At the DFT-r2SCAN level, HgAg2GeS4 (space group Pc) shows a highest linear electro-optical (Pockels) coefficient of 8.60 pm/V, a (n³r)_max of 178 pm/V and a maximum n³r/ε with ε along the applied field of 13.7 pm/V.